formula, system, theory, remark, "EB(Hf 4f7/2) (adsorbate-free surface E_vac = 0, calibrated to one experimental line) [eV]"
"hydroxylated monoclinic HfO2(-111), with 2.3 terminal OH and 2.3 bridging OH per nm²", "surface Hf atom (bonded to 6 O, and to N of the adsorbate; 1.8 Å below the adsorbate-free surface's top heavy atom; one of 2 alike) beside the adsorbed product of the step O-H* + ZrCp(NMe2)3 → O-Zr(C5H5)(NMe2)2* + HNMe2, coverage 0.76 per nm²", PBEsol ΔSCF on r2SCAN+rVV10 geometries, "its lab check passed, but had no case like this; its calibration, in a metal, may not carry over; the product may have lower forms; less sure for a transition metal in a compound", 20.96
amorphous InGaZnO₄ with 6.9 OH groups/nm², "Hf atom (in C6H16HfN2; bonded to 2 N, and to 3 O of the surface) of the adsorbed product of the step O-H* + O-Hf(NEtMe)3* → (O)2Hf(NEtMe)2* + HNEtMe (earlier: Hf(NEtMe)4 binds at O-H and loses NEtMe as HNEtMe), adsorption density 0.86 nm⁻²", HSE06 ΔSCF on r2SCAN+rVV10 geometries, "its lab check passed, but had no case like this; one small patch, and a learned potential made the glass; the surface is metastable, as it has a lower form; its calibration, in a metal, may not carry over; the product may have lower forms; less sure for a transition metal in a compound", 20.71
"hydroxylated monoclinic ZrO2(001), with 7.5 bridging OH per nm²", "Hf atom (in C7H11HfN; bonded to N and 5 C, and to 3 O of the surface) of the adsorbed product of the step O-H* + O-Hf(C5H5)(NMe2)2* → (O)2Hf(C5H5)(NMe2)* + HNMe2 (earlier: HfCp(NMe2)3 binds at O-H and loses NMe2 as HNMe2), coverage 0.93 per nm²", PBEsol ΔSCF on r2SCAN+rVV10 geometries, "its lab check passed, but had no case like this; its calibration, in a metal, may not carry over; the product may have lower forms; less sure for a transition metal in a compound", 20.89
"hydroxylated anatase TiO2(001), with 4.7 terminal OH per nm²", "Hf atom (bonded to 4 I, and to 2 O of the surface) of intact adsorbed HfI4, coverage 0.78 per nm²", HSE06 ΔSCF on r2SCAN+rVV10 geometries, "its lab check passed, but had no case like this; the real surface's full reconstruction is left out; its calibration, in a metal, may not carry over; less sure for a transition metal in a compound", 22.46
clean (101̄0) surface of GaN, "Hf atom (bonded to 4 Cl, and to 2 N of the surface) of intact adsorbed HfCl4, adsorption density 1.01 nm⁻²", HSE06 ΔSCF on r2SCAN+rVV10 geometries, "its lab check passed, but had no case like this; its calibration, in a metal, may not carry over; less sure, as electrons probably drifted into a level that the hole pulls down; less sure for a transition metal in a compound", 22.28
"silanol-terminated SiO₂ (α-cristobalite, (101) face) with 4.9 single ≡Si–OH sites per nm²", "Hf atom (in a molecule with no bond to the surface; bonded to 12 C) of intact adsorbed HfCp2Me2, adsorption density 0.61 nm⁻²", HSE06 ΔSCF on r2SCAN+rVV10 geometries, "its lab check passed, but had no case like this; its calibration, in a metal, may not carry over; less sure for a transition metal in a compound", 20.56
"hydroxylated β-Ga₂O₃(010) (5.8 terminal OH/nm², 5.8 bridging OH/nm²)", "Hf atom (in C8H26HfN4; bonded to 4 N, and to 2 O of the surface) of reacted Hf(NMe2)4 (turned into C8H26HfN4 (with H2 from the slab, on O)), adsorption density 0.73 nm⁻²", PBEsol ΔSCF on r2SCAN+rVV10 geometries, "its lab check passed, but had no case like this; its calibration, in a metal, may not carry over; other products may be lower; less sure for a transition metal in a compound", 21.01